{"compound": "pre-reactive complex for HfI₄ + Si(OH)(CH₃)(OSiH₃)₂ → Hf(OSi(CH₃)(OSiH₃)₂)I3 + HI (gas phase)", "system": "singlet; second reactant: a molecular model of a silanol beside a methyl; surface modeled: a low-k organosilicate", "method": "PW6B95-D3(BJ)//ωB97X-D3(BJ)", "remark": "not checked against measurements", "enthalpy at 298 K with respect to the infinitely separated reactants [kJ/mol]": -96.0}
{"compound": "reactant complex of the gas-phase abstraction Cu(P(CH3)3)(acac) + CH3 → Cu(CH3C(O)CHC(CH2)O)(P(CH3)3) + CH4", "system": "doublet; acac: acetylacetonate", "method": "ωB97M-V//ωB97X-D3(BJ)", "remark": "not checked against measurements", "enthalpy at 298 K with respect to the infinitely separated reactants [kJ/mol]": -61.4}
{"compound": "pre-reaction complex for the gas-phase abstraction reaction In(CH₃)₃ + O → In(CH₂)(CH₃)₂ + OH", "system": "spin triplet", "method": "PBE0-D3(BJ)//ωB97X-D3(BJ)", "remark": "not checked against measurements", "enthalpy at 298 K with respect to the infinitely separated reactants [kJ/mol]": -102.9}
{"compound": "reactant complex of the gas-phase oxygen transfer Rh(hfac)(CO) + N2O → RhO(hfac)(CO) + N2", "system": "singlet; hfac: hexafluoroacetylacetonate", "method": "PW6B95-D3(BJ)//ωB97X-D3(BJ)", "remark": "not checked against measurements", "enthalpy at 298 K with respect to the infinitely separated reactants [kJ/mol]": -98.9}
{"compound": "reactant-side complex (gas-phase protolysis, HfF₄ + PH₃ → Hf(PH₂)F₃ + HF)", "system": "spin multiplicity 1", "method": "r²SCAN-D4//ωB97X-D3(BJ)", "remark": "not checked against measurements", "enthalpy at 298 K with respect to the infinitely separated reactants [kJ/mol]": -40.5}
{"compound": "reactant-side complex (gas-phase silylation, ReCl₅ + SiHCl₃ → Re(SiCl₃)Cl₄ + HCl)", "system": "spin triplet", "method": "PBE0-D3(BJ)//ωB97X-D3(BJ)", "remark": "not checked against measurements; strong spin-orbit coupling is left out", "enthalpy at 298 K with respect to the infinitely separated reactants [kJ/mol]": -12.8}
{"compound": "product complex of the gas-phase ligand exchange WOF4 + Al(N(CH3)2)3 → WO(N(CH3)2)F3 + Al(N(CH3)2)2F", "system": "spin multiplicity 1", "method": "PBE0-D3(BJ)//ωB97X-D3(BJ)", "remark": "not checked against measurements", "enthalpy at 298 K with respect to the infinitely separated reactants [kJ/mol]": -216.8}
{"compound": "reactant complex of the gas-phase protolysis TaH3Cp2 + HBr → TaH2Cp2Br + H2", "system": "spin multiplicity 1", "method": "PBE0-D3(BJ)//ωB97X-D3(BJ)", "remark": "not checked against measurements", "enthalpy at 298 K with respect to the infinitely separated reactants [kJ/mol]": -37.6}
{"compound": "the reactant complex of the gas-phase protolysis Al(CH3CH(CH3)O)(CH3)(OH) + H2O → Al(CH3CH(CH3)O)(OH)2 + CH4", "system": "singlet", "method": "PBE0-D3(BJ)//ωB97X-D3(BJ)", "remark": "not checked against measurements", "enthalpy at 298 K with respect to the infinitely separated reactants [kJ/mol]": -72.7}
{"compound": "reactant complex of the gas-phase ligand exchange Ir(hfac)(CO)2 + AlCl3 → IrCl(CO)2 + Al(hfac)Cl2", "system": "singlet; hfac: hexafluoroacetylacetonate", "method": "ωB97M-V//ωB97X-D3(BJ)", "remark": "not checked against measurements", "enthalpy at 298 K with respect to the infinitely separated reactants [kJ/mol]": -65.7}
{"compound": "encounter complex for gas-phase conversion of CuI and SiCl₄ into CuCl and SiCl₃I by ligand exchange", "system": "spin multiplicity 1", "method": "PBE0-D3(BJ)//ωB97X-D3(BJ)", "remark": "not checked against measurements", "enthalpy at 298 K with respect to the infinitely separated reactants [kJ/mol]": -67.3}
{"compound": "reactant complex of the gas-phase protolysis Ni(dmap)2 + CH3OH → Ni(CH3O)(dmap) + Hdmap", "system": "singlet; Hdmap: 1-dimethylamino-2-propanol, dmap: 1-dimethylamino-2-propoxide", "method": "PBE0-D3(BJ)//ωB97X-D3(BJ)", "remark": "not checked against measurements", "enthalpy at 298 K with respect to the infinitely separated reactants [kJ/mol]": -45.2}